* Y2ScTe2 [P4/mbm], (100) surface, 12.0 Å film: r2SCAN work function 3.5 eV
* tetragonal Y-Ti compound Y$_{8}$Ti(101) [#139], d$_{slab}$ = 8.8 Å: LDA (remark: doubtful: it includes the strain energy of another functional's geometry) surface energy per unit area 1.2 J/m^2
* orthorhombic Fe-Co-Pt compound Fe$_{4}$Co$_{4}$Pt [#44]: PBEsol (remark: doubtful: the cell and its end members may not have kept one structure) enthalpy of mixing ΔH$_{mix}$ from the I4/mmm end members Co$_{8}$Pt and Fe$_{8}$Pt 20.73 meV atom⁻¹
* tetragonal Ta-Mo-Fe compound Ta$_{5}$Mo$_{4}$Fe [#123], neutral molybdenum vacancy (14-fold site), 40-atom supercell, referenced to the pure elements: SevenNet-0 (machine-learned potential) energy of formation 2.4 eV